First-principles data

1. amorphous SiO₂ with 4.1 OH/nm², reaction [C5H13O2Si]* + Ru(PhEt)(Et-chd) → [C5H13O2Si]Ru(PhEt)* + Et-chd (Ru(PhEt)(Et-chd) = (1-ethyl-1,4-cyclohexadiene)(ethylbenzene)ruthenium) at a full inhibitor layer of trimethoxy(propyl)silane (bound by Si(nPr)(OMe)3 + H* → SiC5H13O2* + CH4O; 2.8 per nm²), lateral cell area 1.45 nm², under 10 Pa of gas: transition-state theory on optB88-vdW//r²SCAN+rVV10 (remark: not checked against measurements; from a constrained structure, not a true saddle; one patch of a glass that a learned potential made; the constraint may raise the top; the slab has a lower form; the true top may be higher; with estimated vibrations) log10 of the reactive sticking coefficient at 250 °C -26.8
2. bimolecular gas-phase exchange Zn(C₂H₅)₂ + Si₂H₆ → ZnH(C₂H₅) + CH₃CH₂SiH₂SiH₃: transition-state theory with Eckart tunneling on ωB97M-V//ωB97X-D3(BJ) (remark: not checked against measurements) decadic logarithm of the fraction of reactive collisions in the infinite-pressure limit at 100 °C -23.5, decadic logarithm of the fraction of reactive collisions in the infinite-pressure limit at 200 °C -19.8, decadic logarithm of the fraction of reactive collisions in the infinite-pressure limit at 300 °C -17.3, decadic logarithm of the fraction of reactive collisions in the infinite-pressure limit at 400 °C -15.6
3. hydroxylated m-ZrO₂(-111) slab carrying 4.5 bridging OH per nm², reaction OH* + AcOH → OAc* + H2O (AcOH = acetic acid), lateral cell area 1.33 nm², under 10 Pa of gas: transition-state theory on rev-vdW-DF2//r²SCAN+rVV10 (remark: this method missed its lab check on sticking probabilities; an upper limit; no saddle was found) log10 of the reactive sticking coefficient at 250 °C 0.0
4. the gas-phase addition VOCl3 + HCl → V(OH)Cl4: transition-state theory with Eckart tunneling on ωB97M-V//ωB97X-D3(BJ) (remark: not checked against measurements; may be far slower at low pressure) decadic logarithm of the fraction of reactive collisions in the infinite-pressure limit at 100 °C -21.3, decadic logarithm of the fraction of reactive collisions in the infinite-pressure limit at 200 °C -17.7, decadic logarithm of the fraction of reactive collisions in the infinite-pressure limit at 300 °C -15.3, decadic logarithm of the fraction of reactive collisions in the infinite-pressure limit at 400 °C -13.6
5. bare W(110), reaction Hf(NO3)4 → HfN4O12* (with its ring open) at a full inhibitor layer of bis(dimethylamino)dimethylsilane (bound by SiMe2(NMe2)2 → SiC4H12N* + C2H6N*; 1.3 per nm²), 1.48 nm² cell, gas at 10 Pa: transition-state theory on r²SCAN+rVV10 (remark: not checked against measurements; with estimated vibrations) log10 of the reactive sticking coefficient at 250 °C 0.0
6. clean (110) facet of Mo, reaction Mo(PhEt)2 → C16H19Mo* + H* (by C-H scission; Mo(PhEt)2 = bis(ethylbenzene)molybdenum) at a full inhibitor layer of 3-hexyne (bound by hexyne → C6H9* + ½ H2; 3.3 per nm²), lateral cell area 1.54 nm², under 10 Pa of gas: transition-state theory on optB88-vdW//r²SCAN+rVV10 (remark: not checked against measurements; a structure isn't fully relaxed; with estimated vibrations) log10 of the reactive sticking coefficient at 250 °C -15.8
7. pristine (100) surface of TiN, reaction RuO4 → RuO3* + O* at a full inhibitor layer of N,N-dimethylaniline (bound by PhNMe2 → C8H10N* + ½ H2; 2.2 per nm²), less one molecule per cell,, lateral cell area 1.78 nm², under 10 Pa of gas: transition-state theory on rev-vdW-DF2//r²SCAN+rVV10 (remark: not checked against measurements; from a constrained structure, not a true saddle; its electronic state is in doubt; with estimated vibrations) log10 of the reactive sticking coefficient at 250 °C 0.0
8. abstraction reaction BCl₃ + SiCl₃ → BCl₂ + SiCl₄ in the gas phase: transition-state theory with Eckart tunneling on ωB97M-V//ωB97X-D3(BJ) decadic logarithm of the fraction of reactive collisions in the infinite-pressure limit at 100 °C -14.3, decadic logarithm of the fraction of reactive collisions in the infinite-pressure limit at 200 °C -12.4, decadic logarithm of the fraction of reactive collisions in the infinite-pressure limit at 300 °C -11.1, decadic logarithm of the fraction of reactive collisions in the infinite-pressure limit at 400 °C -10.2
9. the gas-phase reaction MoOF4 + HOSiH2OSiH2OH → MoO(OSiH2OSiH2OH)F3 + HF, path: proton relay through the neighboring OH; second reactant: a molecular model of a pair of neighbouring silanols; surface modeled: silica: transition-state theory with Eckart tunneling on ωB97M-V//ωB97X-D3(BJ) (remark: not checked against measurements; the direct proton transfer may be lower; overstated, as the saddle lies below the reactants) decadic logarithm of the fraction of reactive collisions in the infinite-pressure limit at 100 °C -6.6, decadic logarithm of the fraction of reactive collisions in the infinite-pressure limit at 200 °C -6.8, decadic logarithm of the fraction of reactive collisions in the infinite-pressure limit at 300 °C -6.8, decadic logarithm of the fraction of reactive collisions in the infinite-pressure limit at 400 °C -6.9
10. gas-phase reaction HfI4 + cyclo[CH2SiH2CH2SiH2] → Hf(CH2SiH2CH2SiH2I)I3, second reactant: a molecular model of a carbosilane ring of two Si; surface modeled: a low-k organosilicate: transition-state theory with Eckart tunneling on ωB97M-V//ωB97X-D3(BJ) (remark: not checked against measurements; another of the model's groups binds in the highest saddle, which may lie too low) decadic logarithm of the fraction of reactive collisions in the infinite-pressure limit at 100 °C -18.8, decadic logarithm of the fraction of reactive collisions in the infinite-pressure limit at 200 °C -16.0, decadic logarithm of the fraction of reactive collisions in the infinite-pressure limit at 300 °C -14.2, decadic logarithm of the fraction of reactive collisions in the infinite-pressure limit at 400 °C -12.9
11. gas-phase reaction Ru(EtCp)(dmpd) + C6H5OH → Ru(OC6H5)(dmpd) + EtCpH, second reactant: a molecular model of a phenolic hydroxyl; surface modeled: an oxidised carbon mask, or a resist; EtCpH: 1-ethylcyclopentadiene, dmpd: 2,4-dimethylpentadienyl: transition-state theory with Eckart tunneling on ωB97M-V//ωB97X-D3(BJ) (remark: not checked against measurements) decadic logarithm of the fraction of reactive collisions in the infinite-pressure limit at 100 °C -28.4, decadic logarithm of the fraction of reactive collisions in the infinite-pressure limit at 200 °C -23.9, decadic logarithm of the fraction of reactive collisions in the infinite-pressure limit at 300 °C -21.0, decadic logarithm of the fraction of reactive collisions in the infinite-pressure limit at 400 °C -18.9
12. gas-phase protolysis Cu(acac)2 + HI → Cu(acac)I + Hacac, Hacac: acetylacetone (enol), acac: acetylacetonate: transition-state theory with Eckart tunneling on ωB97M-V//ωB97X-D3(BJ) (remark: this method missed its lab check on rates; overstated, as the saddle lies below the reactants) decadic logarithm of the fraction of reactive collisions in the infinite-pressure limit at 100 °C -4.3, decadic logarithm of the fraction of reactive collisions in the infinite-pressure limit at 200 °C -4.3, decadic logarithm of the fraction of reactive collisions in the infinite-pressure limit at 300 °C -4.4, decadic logarithm of the fraction of reactive collisions in the infinite-pressure limit at 400 °C -4.4
13. NbF₅ + SiHCl₃ → Nb(SiCl₃)F₄ + HF (silylation, gas phase): transition-state theory with Eckart tunneling on ωB97M-V//ωB97X-D3(BJ) (remark: not checked against measurements) decadic logarithm of the fraction of reactive collisions in the infinite-pressure limit at 100 °C -29.7, decadic logarithm of the fraction of reactive collisions in the infinite-pressure limit at 200 °C -24.6, decadic logarithm of the fraction of reactive collisions in the infinite-pressure limit at 300 °C -21.2, decadic logarithm of the fraction of reactive collisions in the infinite-pressure limit at 400 °C -18.8
14. amorphous WO₃ with 4.1 OH/nm² (model of the native oxide on W), reaction O-H* + Ru(EtCp)2 → O-Ru(EtCp)* + EtCpH (Ru(EtCp)2 = bis(ethylcyclopentadienyl)ruthenium) at a full inhibitor layer of butylphosphonic acid (bound by BuPO3H2 + OH* → PC4H10O3* + H2O; 1.4 per nm²), lateral cell area 1.46 nm², under 10 Pa of gas: transition-state theory on HSE06-D3(BJ)//r²SCAN+rVV10 (remark: not checked against measurements; an upper limit; from a constrained structure, not a true saddle; one patch of a glass that a learned potential made; with estimated vibrations) log10 of the reactive sticking coefficient at 250 °C -10.7
15. amorphous Si3N4 with 4.3 NH2 and 4.3 NH per nm², reaction N-H* + MoCl5 → N-MoCl4* + HCl at a full inhibitor layer of pinacolborane (bound by HBpin + H* → BC6H12O2* + H2; 1.7 per nm²), 1.16 nm² cell, gas at 10 Pa: transition-state theory on HSE06-D3(BJ)//r²SCAN+rVV10 (remark: not checked against measurements; its edge-sharing tetrahedra may be unusually reactive; one patch of a glass that a learned potential made; the slab has a lower form; with estimated vibrations) log10 of the reactive sticking coefficient at 400 °C -6.1
16. OH-covered wurtzite CoO(0001) (5.7 bridging OH/nm²) as a model for the native oxide on Co, reaction O-H* + MoO2Cl2 → O-MoO2Cl* + HCl, lateral cell area 1.40 nm², under 10 Pa of gas: transition-state theory on optB88-vdW//r²SCAN+rVV10 (remark: r2SCAN+rVV10 missed its lab check on sticking probabilities; a lower path may exist; a structure isn't fully relaxed; other bonds change too; this method nearly closes the oxide's gap) log10 of the reactive sticking coefficient at 250 °C 0.0
17. gas-phase reaction Ru(EtCp)(dmpd) + Si(OH)4 → Ru(OSi(OH)3)(dmpd) + EtCpH, second reactant: a molecular model of a silanol, in a model with no Si-H; surface modeled: silica; EtCpH: 1-ethylcyclopentadiene, dmpd: 2,4-dimethylpentadienyl: transition-state theory with Eckart tunneling on ωB97M-V//ωB97X-D3(BJ) (remark: not checked against measurements; part of the path wasn't followed, so the barrier may be higher) decadic logarithm of the fraction of reactive collisions in the infinite-pressure limit at 100 °C -27.9, decadic logarithm of the fraction of reactive collisions in the infinite-pressure limit at 200 °C -23.4, decadic logarithm of the fraction of reactive collisions in the infinite-pressure limit at 300 °C -20.5, decadic logarithm of the fraction of reactive collisions in the infinite-pressure limit at 400 °C -18.5
18. gas-phase reaction HfCpCl3 + SiH3OH → Hf(OSiH3)CpCl2 + HCl, second reactant: a molecular model of a lone silanol, in its smallest model; surface modeled: silica: transition-state theory with Eckart tunneling on ωB97M-V//ωB97X-D3(BJ) (remark: not checked against measurements) decadic logarithm of the fraction of reactive collisions in the infinite-pressure limit at 100 °C -7.5, decadic logarithm of the fraction of reactive collisions in the infinite-pressure limit at 200 °C -7.2, decadic logarithm of the fraction of reactive collisions in the infinite-pressure limit at 300 °C -7.0, decadic logarithm of the fraction of reactive collisions in the infinite-pressure limit at 400 °C -6.9
19. gas-phase ligand exchange Ir(acac)(CO)2 + SiH3N(CH3)2 → Ir(N(CH3)2)(CO)2 + SiH3OC(CH3)(CHC(CH3)(O)), acac: acetylacetonate: transition-state theory with Eckart tunneling on ωB97M-V//ωB97X-D3(BJ) (remark: not checked against measurements; a far lower saddle may exist) decadic logarithm of the fraction of reactive collisions in the infinite-pressure limit at 100 °C -18.2, decadic logarithm of the fraction of reactive collisions in the infinite-pressure limit at 200 °C -15.4, decadic logarithm of the fraction of reactive collisions in the infinite-pressure limit at 300 °C -13.8, decadic logarithm of the fraction of reactive collisions in the infinite-pressure limit at 400 °C -12.8
20. gas-phase reaction HfCpCl3 + SiH(OSiH3)3 → Hf(Si(OSiH3)3)CpCl2 + HCl, second reactant: a molecular model of a hydride; surface modeled: silica: transition-state theory with Eckart tunneling on ωB97M-V//ωB97X-D3(BJ) (remark: not checked against measurements; another of the model's groups binds in the highest saddle, which may lie too low) decadic logarithm of the fraction of reactive collisions in the infinite-pressure limit at 100 °C -36.5, decadic logarithm of the fraction of reactive collisions in the infinite-pressure limit at 200 °C -30.4, decadic logarithm of the fraction of reactive collisions in the infinite-pressure limit at 300 °C -26.3, decadic logarithm of the fraction of reactive collisions in the infinite-pressure limit at 400 °C -23.4
21. SnCl₂ + Si₂H₆ → Sn(SiH₃)Cl + SiH₃Cl (silylation, gas phase): transition-state theory with Eckart tunneling on ωB97M-V//ωB97X-D3(BJ) (remark: not checked against measurements) decadic logarithm of the fraction of reactive collisions in the infinite-pressure limit at 100 °C -21.6, decadic logarithm of the fraction of reactive collisions in the infinite-pressure limit at 200 °C -18.1, decadic logarithm of the fraction of reactive collisions in the infinite-pressure limit at 300 °C -15.8, decadic logarithm of the fraction of reactive collisions in the infinite-pressure limit at 400 °C -14.2
22. gas-phase protolysis Pt(MeCp)(CH3)3 + CH3CH(CH3)OH → Pt(CH3CH(CH3)O)(MeCp)(CH3)2 + CH4: transition-state theory with Eckart tunneling on ωB97M-V//ωB97X-D3(BJ) (remark: this method missed its lab check on rates) decadic logarithm of the fraction of reactive collisions in the infinite-pressure limit at 100 °C -31.9, decadic logarithm of the fraction of reactive collisions in the infinite-pressure limit at 200 °C -26.7, decadic logarithm of the fraction of reactive collisions in the infinite-pressure limit at 300 °C -23.3, decadic logarithm of the fraction of reactive collisions in the infinite-pressure limit at 400 °C -20.9
23. clean (111) facet of Cu, reaction SiH2I2 → SiH2I* + I*, lateral cell area 0.88 nm², under 10 Pa of gas: transition-state theory on r²SCAN+rVV10 (remark: this method missed its lab check on sticking probabilities; an upper limit; no saddle was found) log10 of the reactive sticking coefficient at 250 °C 0.0
24. AlH(CH₃)₂ + SiHCl₃ → AlH(SiCl₃)(CH₃) + CH₄ (silylation, gas phase): transition-state theory with Eckart tunneling on ωB97M-V//ωB97X-D3(BJ) (remark: not checked against measurements) decadic logarithm of the fraction of reactive collisions in the infinite-pressure limit at 100 °C -22.4, decadic logarithm of the fraction of reactive collisions in the infinite-pressure limit at 200 °C -18.9, decadic logarithm of the fraction of reactive collisions in the infinite-pressure limit at 300 °C -16.5, decadic logarithm of the fraction of reactive collisions in the infinite-pressure limit at 400 °C -14.8
25. a-Si₂N₂O surface with 1.7 NH₂ nm⁻², 3.4 OH nm⁻² and 3.4 NH nm⁻², reaction N-H* + BCl3 → N-BCl2* + HCl, lateral cell area 1.18 nm², under 10 Pa of gas: transition-state theory on optB88-vdW//r²SCAN+rVV10 (remark: r2SCAN+rVV10 missed its lab check on sticking probabilities; its edge-sharing tetrahedra may be unusually reactive; one patch of a glass that a learned potential made; the slab has a lower form; with estimated vibrations) log10 of the reactive sticking coefficient at 250 °C 0.0
26. AlN(0001), with NH2 on three in four of the top Al atoms and NH3 on the rest, reaction N-H* + Hf(NO3)4 → N-Hf(NO3)3* + HNO3, 1.00 nm² cell, gas at 10 Pa: transition-state theory on ωB97M-V//r²SCAN+rVV10 (remark: r2SCAN+rVV10 missed its lab check on sticking probabilities; a higher saddle may lie on the way; an upper limit; the polar slab has an unscreened field) log10 of the reactive sticking coefficient at 250 °C -17.5
27. the gas-phase protolysis Ir(acac)(CO)2 + H2O2 → Ir(OOH)(CO)2 + Hacac, Hacac: acetylacetone (enol), acac: acetylacetonate: transition-state theory with Eckart tunneling on ωB97M-V//ωB97X-D3(BJ) (remark: this method missed its lab check on rates; part of the path wasn't followed, so the barrier may be higher) decadic logarithm of the fraction of reactive collisions in the infinite-pressure limit at 100 °C -13.1, decadic logarithm of the fraction of reactive collisions in the infinite-pressure limit at 200 °C -10.1, decadic logarithm of the fraction of reactive collisions in the infinite-pressure limit at 300 °C -8.9, decadic logarithm of the fraction of reactive collisions in the infinite-pressure limit at 400 °C -8.3
28. SiBr₄ + Si₂H₆ → SiH₃SiBr₃ + SiH₃Br (silylation, gas phase): transition-state theory with Eckart tunneling on ωB97M-V//ωB97X-D3(BJ) (remark: not checked against measurements) decadic logarithm of the fraction of reactive collisions in the infinite-pressure limit at 100 °C -40.7, decadic logarithm of the fraction of reactive collisions in the infinite-pressure limit at 200 °C -33.1, decadic logarithm of the fraction of reactive collisions in the infinite-pressure limit at 300 °C -28.1, decadic logarithm of the fraction of reactive collisions in the infinite-pressure limit at 400 °C -24.6
29. gas-phase protolysis Ni(acac)2 + HCl → Ni(acac)Cl + Hacac, Hacac: acetylacetone (enol), acac: acetylacetonate: transition-state theory with Eckart tunneling on ωB97M-V//ωB97X-D3(BJ) (ωB97X-V for some structures) (remark: this method missed its lab check on rates; a ground state's spin is unsure; overstated, as the saddle lies below the reactants) decadic logarithm of the fraction of reactive collisions in the infinite-pressure limit at 100 °C -2.2, decadic logarithm of the fraction of reactive collisions in the infinite-pressure limit at 200 °C -2.5, decadic logarithm of the fraction of reactive collisions in the infinite-pressure limit at 300 °C -2.7, decadic logarithm of the fraction of reactive collisions in the infinite-pressure limit at 400 °C -2.9
30. amorphous TiO2 with 4.1 OH per nm², reaction [C4H9S]* + Hf(NMe2)4 → NMe2* + [C4H9S]Hf(NMe2)3 (Hf(NMe2)4 = tetrakis(dimethylamido)hafnium) at a full inhibitor layer of butanethiol (bound by BuSH + OH* → C4H9S* + H2O; 2.7 per nm²), 1.46 nm² cell, gas at 10 Pa: transition-state theory on rev-vdW-DF2//r²SCAN+rVV10 (remark: not checked against measurements; no saddle was found; one patch of a glass that a learned potential made; the products lie above the transition state; with estimated vibrations) log10 of the reactive sticking coefficient at 250 °C -2.1
31. gas-phase reaction HfCpCl3 + cyclo[OSiH2OSiH2] → Hf(OSiH2OSiH2(cyclo[CHCHCHCHCH]))Cl3, second reactant: a molecular model of a siloxane ring of two Si; surface modeled: silica: transition-state theory with Eckart tunneling on ωB97M-V//ωB97X-D3(BJ) (remark: not checked against measurements) decadic logarithm of the fraction of reactive collisions in the infinite-pressure limit at 100 °C -15.8, decadic logarithm of the fraction of reactive collisions in the infinite-pressure limit at 200 °C -13.7, decadic logarithm of the fraction of reactive collisions in the infinite-pressure limit at 300 °C -12.4, decadic logarithm of the fraction of reactive collisions in the infinite-pressure limit at 400 °C -11.4
32. the gas-phase silylation MoH2Cp2 + SiH4 → MoH2(SiH3)Cp + CpH: transition-state theory with Eckart tunneling on ωB97M-V//ωB97X-D3(BJ) (remark: not checked against measurements; part of the path wasn't followed, so the barrier may be higher; needs a change of spin, so may be far slower) log10 of the per-collision reaction probability for the singlet pathway at 100 °C in the high-pressure limit -31.0, log10 of the per-collision reaction probability for the singlet pathway at 200 °C in the high-pressure limit -23.8, log10 of the per-collision reaction probability for the singlet pathway at 300 °C in the high-pressure limit -19.8, log10 of the per-collision reaction probability for the singlet pathway at 400 °C in the high-pressure limit -17.4